First-principles data

formula & space group & system & functional & remark & result \\
\hline
RuSi & Pm-3m & in shear on (123) along [-1-11], other stresses relaxed & r2SCAN & - & lowest Christoffel eigenvalue ρv² over all propagation directions at 10.5% shear strain 69.6 GPa; lowest Christoffel eigenvalue ρv² over all propagation directions at 14% shear strain 49.0 GPa \\
hafnium nitride & Fm-3m, #225 & stretched along [111], otherwise unconstrained & r2SCAN & - & minimum eigenvalue of the acoustic tensor at 15% tensile strain 72.8 GPa; minimum eigenvalue of the acoustic tensor at 17.5% tensile strain 42.8 GPa \\
gallium arsenide & F-43m, #216 & constant hydrostatic P = 8 GPa, tension ∥ [100], other σ$_{ij}$ relaxed, σ and ε referenced to the state under P alone & r2SCAN & past the first instability in r2SCAN & minimum eigenvalue of the acoustic tensor at 25% tensile strain -0.1 GPa \\
Au-Sn compound AuSn & P6$_3$/mmc, #194 & NiAs-type phase, stretched in the [0001] direction under uniaxial stress conditions & r2SCAN & - & minimum eigenvalue of the acoustic tensor at 6.2% tensile strain 4.3 GPa \\
lithium niobate & R3c, #161 & LiNbO$_3$ prototype, isotropic in-plane tensile strain in (11-20), out-of-plane dimension relaxed & r2SCAN & - & ρv² of the softest acoustic branch as q → 0 (ε$_{biaxial}$ = 4%) 23.0 GPa; ρv² of the softest acoustic branch as q → 0 (ε$_{biaxial}$ = 6%) 1.6 GPa \\
Ti2AlC & P63/mmc & MAX-phase structure, in tension along [10-10], other stresses relaxed & r2SCAN & - & minimum eigenvalue of the acoustic tensor at 10% tensile strain 80.7 GPa; minimum eigenvalue of the acoustic tensor at 12.5% tensile strain 64.0 GPa \\